HfZrO4 in Pc, W on Hf's site next to interstitial H, net spin 2 μB at charge +1 and 1 μB at charge 0, in a metastable form at charge +1 by DFT-HSE06 (remark: a lower electronic state was found; such values missed their lab check) -> E_rel (q = +1, from the q = 0 geometry) 3.13 eV
bixbyite In2O3 in Ia-3, Mn on In's site, on the In site with 6 O neighbours at a mean 2.18 Å, net spin 3 μB at charge +1 and 4 μB at charge 0, in a metastable form at charge 0 by DFT-r2SCAN (remark: one charge would lose its carrier to a band; such values missed their lab check) -> E_rel (q = +1, from the q = 0 geometry) 1.12 eV, Huang–Rhys factor for lattice relaxation after the charge-state change 0 → +1, evaluated in charge state +1 25, effective harmonic phonon energy of the q = +1 potential energy curve in the +1/0 configuration coordinate diagram 41 meV, effective harmonic phonon energy of the q = 0 potential energy curve in the +1/0 configuration coordinate diagram 33 meV
InGaZnO4 in P2/m, Sn on Ga's site next to a vacancy of Zn, with its cations ordered, net spin 1 μB at charge +2 and 0 μB at charge +1 by DFT-r2SCAN (remark: one charge is never the lowest (negative U); from an extrapolated curve; such values missed their lab check) -> E_rel (q = +2, from the q = +1 geometry) 0.93 eV, Huang–Rhys factor for lattice relaxation after the charge-state change +1 → +2, evaluated in charge state +2 30
4H-SiC, complex formed by a substitutional vanadium impurity at the Si site and a substitutional Ga impurity at the Si site, at the h site of Si and the k site of Si, spin moment 1 μB in charge state -1 and 2 μB in charge state -2 by DFT-r2SCAN (remark: the pair isn't bound at some charges; such values missed their lab check) -> E_rel (q = -1, from the q = -2 geometry) 0.34 eV, Huang–Rhys factor for lattice relaxation after the charge-state change -2 → -1, evaluated in charge state -1 4.1, effective harmonic phonon energy of the q = -1 potential energy curve in the -1/-2 configuration coordinate diagram 74 meV, E_rel (q = -2, from the q = -1 geometry) 0.33 eV, Huang–Rhys factor for lattice relaxation after the charge-state change -1 → -2, evaluated in charge state -2 4.1, effective harmonic phonon energy of the q = -2 potential energy curve in the -1/-2 configuration coordinate diagram 71 meV
α-Al2O3 in R-3c, C on Al's site, net spin 2 μB at charge +3 and 1 μB at charge +2 by DD-r2SCAN (remark: such values missed their lab check) -> E_rel (q = +3, from the q = +2 geometry) 1.52 eV, Huang–Rhys factor for lattice relaxation after the charge-state change +2 → +3, evaluated in charge state +3 23, effective harmonic phonon energy of the q = +3 potential energy curve in the +3/+2 configuration coordinate diagram 59 meV, E_rel (q = +2, from the q = +3 geometry) 1.63 eV, Huang–Rhys factor for lattice relaxation after the charge-state change +3 → +2, evaluated in charge state +2 23, effective harmonic phonon energy of the q = +2 potential energy curve in the +3/+2 configuration coordinate diagram 64 meV
β-Ga2O3 in C2/m, C on O's site next to a vacancy of O, on the O site with 3 Ga neighbours at a mean 1.91 Å and the O site with 4 Ga neighbours at a mean 2.01 Å, net spin 0 μB at charge +2 and 1 μB at charge +1, in a metastable form at charge +2 by DD-r2SCAN (remark: one charge is never the lowest (negative U); such values missed their lab check) -> E_rel (q = +2, from the q = +1 geometry) 0.98 eV, Huang–Rhys factor for lattice relaxation after the charge-state change +1 → +2, evaluated in charge state +2 21, effective harmonic phonon energy of the q = +2 potential energy curve in the +2/+1 configuration coordinate diagram 40 meV, E_rel (q = +1, from the q = +2 geometry) 0.99 eV, Huang–Rhys factor for lattice relaxation after the charge-state change +2 → +1, evaluated in charge state +1 21, effective harmonic phonon energy of the q = +1 potential energy curve in the +2/+1 configuration coordinate diagram 40 meV
zinc-blende SiGe in F-43m, no. 216, complex formed by interstitial H and the Si vacancy, ordered alloy, total magnetic moment 1 μB for q = 0 and 2 μB for q = -1 by DFT-r2SCAN (remark: the spin is unsure; such values missed their lab check) -> E_rel (q = 0, from the q = -1 geometry) 0.06 eV, Huang–Rhys factor for lattice relaxation after the charge-state change -1 → 0, evaluated in charge state 0 6.3, effective harmonic phonon energy of the q = 0 potential energy curve in the 0/-1 configuration coordinate diagram 9 meV, E_rel (q = -1, from the q = 0 geometry) 0.10 eV, Huang–Rhys factor for lattice relaxation after the charge-state change 0 → -1, evaluated in charge state -1 9.3, effective harmonic phonon energy of the q = -1 potential energy curve in the 0/-1 configuration coordinate diagram 10 meV
quartz (SiO2) in P3221, no. 154, interstitial B, μ_tot(q = 0) = 1 μB, μ_tot(q = -1) = 0 μB, q = 0 in a metastable atomic configuration by DFT-r2SCAN (remark: one charge is never the lowest (negative U); such values missed their lab check) -> E_rel (q = 0, from the q = -1 geometry) 1.43 eV, E_rel (q = -1, from the q = 0 geometry) 1.86 eV